Simulation summary

| crystal | space group | case | method | remark | calculated maximum gap around the Fermi energy [eV] | calculated E_gap (HOMO-LUMO) [eV] | experiment |
|---|---|---|---|---|---|---|---|
| alpha-PbO2 | - | - | M05-2X | doubtful | 3.073 | 3.073 | PbO2 (β, P42/mnm): optical gap = 1.7 eV |
| SnPb3SSe3 | R3m, rhombohedral | neutral Pb vacancy defect (site 2 of 3), 32-atom host supercell | HSE06 | - | 0.438 | 0.438 | - |
| pyrochlore-type In2Si2O7 | - | In-site Ga, 1-in-8 replacement | DD-PBE0 | - | 4.166 | 4.166 | - |
| lutetium tantalum oxide LuTaO4 | P2/c, monoclinic | Lu-site Rh, 1-in-4 replacement | LDA | - | 1.493 | 1.493 | - |